In4GaAlP6 (P3m1) by GFN1-xTB (tight binding) -> G_H 28.48 GPa, E_VRH 75.16 GPa, elastic stiffness constant C11 108.3 GPa, elastic stiffness constant C12 50.31 GPa, elastic stiffness constant C13 42.82 GPa, elastic stiffness constant C33 138.4 GPa
DyYTi4Co4 (Cmmm) by DFT-PBEsol -> ρ 6.916 g/cm^3, average nearest-neighbor distance 2.493 Å, lattice constant a 5.780 Å, cell parameter along the b axis 9.742 Å, lattice constant c 5.788 Å, mean separation ⟨d⟩ between yttrium and its 16 closest neighbors 3.142 Å
rock-salt barium oxide, +1% biaxial (001) strain at constant perpendicular cell length by DFT-PBEsol -> energy difference ΔE with respect to the unstrained lattice 2.103 meV per atom, mean in-plane stress (negative in compression) 1.735 GPa
Hf2GaN (R3m) by DFT (r2SCAN) -> density of states within about 0.2 eV of the Fermi energy 0.317 states/eV per atom, Fermi velocity averaged over the Fermi surface 5.644 10⁵ m/s, Drude plasma energy ħω_p averaged over directions 4.395 eV, in-plane Drude plasma frequency 4.840 eV, intraband plasma energy for polarisation parallel to the c axis 3.332 eV, (ρλ)_avg over directions 15.91 10⁻¹⁶ Ω m²